- AuSe3 (Pnma): r2SCAN+rVV10 L* value 65, color coordinate a* 4, b* value -2, CIE 1976 a,b chroma 4